Calculated properties

PBE gives half-Heusler MnPtSb a ΔEf of -0.37 eV atom⁻¹.
PBE+D3(BJ) gives t-elemental selenium (+4.5% shear, axes [1-100] and [0001]) a calculated band-gap energy of 0.36 eV. As measured, unstrained Se (grey (trigonal), P3121) has a band gap of 1.8 eV.